r²SCAN+U predicts that Cr<sub>3</sub>CoP<sub>6</sub>Te<sub>2</sub>O<sub>24</sub> (#1) has an elastic constant (C24) of -4.7 GPa, an elastic constant (C25) of -6.5 GPa, an elastic constant (C26) of 1.3 GPa, an elastic constant (C34) of -5.0 GPa, an elastic constant (C35) of 0.0 GPa and an elastic constant (C36) of -4.2 GPa. r2SCAN predicts that Au<sub>6</sub>CuCa<sub>3</sub>Ge<sub>4</sub> (#44) has an elastic constant (C44) of 36.4 GPa, an elastic constant (C55) of 34.1 GPa and an elastic constant (C66) of 17.6 GPa. r2SCAN gives Zn<sub>4</sub>Au<sub>2</sub>Sr<sub>3</sub> (#12) an elastic constant (C46) of 1.5 GPa. r2SCAN predicts that Rb3ZnH5 (I4/mcm) has an elastic constant (C11) of 25.3 GPa, an elastic constant (C12) of 9.1 GPa, an elastic constant (C13) of 10.3 GPa, an elastic constant (C33) of 34.0 GPa, an elastic constant (C44) of 12.0 GPa and an elastic constant (C66) of 12.0 GPa. r2SCAN predicts that ordered CuTe<sub>0.5</sub>Se<sub>1.5</sub> (#9) has an elastic constant (C11) of 83.9 GPa, an elastic constant (C12) of 34.5 GPa, an elastic constant (C13) of 21.6 GPa, an elastic constant (C22) of 85.6 GPa, an elastic constant (C23) of 26.5 GPa and an elastic constant (C33) of 70.4 GPa. r2SCAN predicts that Y<sub>4</sub>P<sub>2</sub>SeS (#10) has an elastic constant (C44) of 74.5 GPa, an elastic constant (C55) of 73.9 GPa, an elastic constant (C66) of 61.0 GPa, an elastic constant (C15) of -21.8 GPa, an elastic constant (C25) of 22.1 GPa and an elastic constant (C35) of 0.6 GPa. r²SCAN+rVV10 predicts that C<sub>32</sub>H<sub>24</sub>Br<sub>4</sub>N<sub>8</sub>O<sub>10</sub>Zn (#2) has an elastic constant (C11) of 49.9 GPa, an elastic constant (C12) of 11.1 GPa, an elastic constant (C13) of 17.9 GPa, an elastic constant (C22) of 28.9 GPa, an elastic constant (C23) of 18.2 GPa and an elastic constant (C33) of 35.8 GPa. r2SCAN predicts that YSi<sub>3</sub>N<sub>5</sub> (#19) has an elastic constant (C44) of 98.4 GPa, an elastic constant (C55) of 98.4 GPa and an elastic constant (C66) of 113 GPa.